According to r2SCAN+rVV10, CaLaSb (space group I4/mmm) has a density of 5.23 g/cm3 and an E_coh per atom of 4.15 eV per atom.
According to r2SCAN+rVV10, BaTlPbH (space group P3m1) has a density of 8.21 g/cm3, a signed distance to the hull of all other phases (positive above) of 62 meV/atom, an E_coh per atom of 2.93 eV per atom and a DOS at E_F of 0.01 per eV per atom.
According to r2SCAN+rVV10, AgCrTe2 (space group R3m) has a density of 6.67 g/cm3, a signed distance to the hull of all other phases (positive above) of 39 meV/atom and an E_coh per atom of 3.26 eV per atom.
At the r2SCAN+rVV10 level, BeGaF5 (space group C2/c) shows a density of 3.51 g/cm3, a signed distance to the hull of all other phases (positive above) of 17 meV/atom and an E_coh per atom of 4.80 eV per atom.
According to r2SCAN, Ca3C3O (space group P4/mmm) has a density of 2.81 g/cm3 and an E_coh per atom of 5.60 eV per atom.
At the r2SCAN level, Th2MoC2 (space group P21/m) shows a density of 10.48 g/cm3, a signed distance to the hull of all other phases (positive above) of 73 meV/atom, an E_coh per atom of 6.83 eV per atom and a DOS at E_F of 0.58 per eV per atom.
At the r2SCAN+rVV10 level, HgZnAsO4 (space group C2/m) shows a density of 6.02 g/cm3, a signed distance to the hull of all other phases (positive above) of 41 meV/atom and an E_coh per atom of 3.67 eV per atom.
According to r2SCAN+rVV10, K2TeSe4 (space group C2/m) has a density of 4.18 g/cm3, a signed distance to the hull of all other phases (positive above) of -25 meV/atom and an E_coh per atom of 2.90 eV per atom.
Measurements on BaZnBi2 (I4/mmm) find a density of 7.98 g/cm³ (SrZnBi2 type, single crystal, X-ray density, X-ray diffraction). According to r2SCAN+rVV10, BaZnBi2 (space group I4/mmm) has a density of 8.16 g/cm3, a signed distance to the hull of all other phases (positive above) of 1 meV/atom, an E_coh per atom of 2.87 eV per atom and a DOS at E_F of 0.14 per eV per atom.
According to r2SCAN, Mg3Ga (space group Pm-3m) has a density of 2.95 g/cm3, a signed distance to the hull of all other phases (positive above) of 45 meV/atom, an E_coh per atom of 2.07 eV per atom and a DOS at E_F of 0.37 per eV per atom.
At the r2SCAN+rVV10 level, BaBi4GeI4 (space group P2/m) shows a density of 6.29 g/cm3, a signed distance to the hull of all other phases (positive above) of 162 meV/atom and an E_coh per atom of 2.83 eV per atom.
According to r2SCAN, LaNiAl4Ge2 (space group R-3m) has a density of 4.80 g/cm3, a signed distance to the hull of all other phases (positive above) of -25 meV/atom, an E_coh per atom of 4.41 eV per atom and a DOS at E_F of 0.18 per eV per atom.
According to r2SCAN, Hg3Nb3O9Se (space group I-42d) has a density of 8.09 g/cm3 and an E_coh per atom of 5.06 eV per atom.
According to r2SCAN+rVV10, Cs2AgGaF6 (space group P63mc) has a density of 5.43 g/cm3, a signed distance to the hull of all other phases (positive above) of 8 meV/atom and an E_coh per atom of 4.05 eV per atom.
At the r2SCAN level, Be4ON2 (space group Fd-3m) shows a density of 2.74 g/cm3, a signed distance to the hull of all other phases (positive above) of 192 meV/atom and an E_coh per atom of 5.47 eV per atom.
According to r2SCAN, K2TaSbO6 (space group Imma) has a density of 5.41 g/cm3, a signed distance to the hull of all other phases (positive above) of 27 meV/atom and an E_coh per atom of 5.25 eV per atom.
At the r2SCAN level, NaMgPt (space group F-43m) shows a density of 6.16 g/cm3, an E_coh per atom of 3.04 eV per atom and a DOS at E_F of 0.475 per eV per atom.
According to r2SCAN, NaGeNbO5 (space group Cc) has a density of 4.32 g/cm3 and an E_coh per atom of 5.60 eV per atom.
According to PBEsol, ThNiAl (space group P-62m) has a density of 9.34 g/cm3 and a DOS at E_F of 0.41 per eV per atom.
According to r2SCAN+D4, ZrNBr (space group Pmmn) has a density of 4.69 g/cm3 and a signed distance to the hull of all other phases (positive above) of 33 meV/atom.
At the r2SCAN+D4 level, TeIBr (space group P21) shows a density of 5.13 g/cm3.
When Sb2O3 (phase not stated) is measured, the density is 5.67 g/cm³ (powder, white pigment, printed as relative density) and the cohesive energy is 4.14 eV per atom (heats of formation). At the r2SCAN level, Sb2O3 (space group Pnma) shows a density of 5.25 g/cm3 and an E_coh per atom of 4.11 eV per atom.
According to r2SCAN, KPd3HgSe2 (space group R-3m) has a density of 6.93 g/cm3, a signed distance to the hull of all other phases (positive above) of 41 meV/atom, an E_coh per atom of 3.22 eV per atom and a DOS at E_F of 0.32 per eV per atom.
At the r2SCAN+rVV10 level, Y2C (space group Fd-3m) shows a density of 4.61 g/cm3, a signed distance to the hull of all other phases (positive above) of 17 meV/atom, an E_coh per atom of 5.88 eV per atom and a DOS at E_F of 0.62 per eV per atom.
According to r2SCAN+rVV10, Ba2H3Cl (space group P-3m1) has a density of 4.30 g/cm3, a signed distance to the hull of all other phases (positive above) of 2 meV/atom and an E_coh per atom of 3.42 eV per atom.
According to r2SCAN, Rb2TeO3 (space group P-3) has a density of 4.18 g/cm3, a signed distance to the hull of all other phases (positive above) of -108 meV/atom and an E_coh per atom of 3.66 eV per atom.
At the r2SCAN level, CsZnAlS3 (space group Amm2) shows a density of 3.58 g/cm3, a signed distance to the hull of all other phases (positive above) of 55 meV/atom and an E_coh per atom of 3.75 eV per atom.
At the r2SCAN level, KLi2As (space group Pmmn) shows a density of 2.28 g/cm3, a signed distance to the hull of all other phases (positive above) of -11 meV/atom and an E_coh per atom of 2.44 eV per atom.
At the PBEsol level, Ti2GaC MAX phase (space group P63/mmc) shows a density of 5.52 g/cm3 and a DOS at E_F of 0.32 per eV per atom.
In experiments on WO3 (P21/c), the density is 7.16 g/cm³ and the cohesive energy is 2439.8 kJ/mol (enthalpy of atomisation at 298.15 K). At the r2SCAN level, γ-WO3 shows a density of 7.18 g/cm3, a signed distance to the hull of all other phases (positive above) of -48 meV/atom and an E_coh per atom of 6.44 eV per atom.
Measurements on TiNb2O7 (monoclinic, C2/m) find a density of 4.34 g/cm³. At the r2SCAN level, TiNb2O7 (space group Cm) shows a density of 4.30 g/cm3, a signed distance to the hull of all other phases (positive above) of 13 meV/atom and an E_coh per atom of 6.75 eV per atom.
At the r2SCAN level, ScAl3O3N2 (space group R3m) shows a density of 3.58 g/cm3 and an E_coh per atom of 6.32 eV per atom.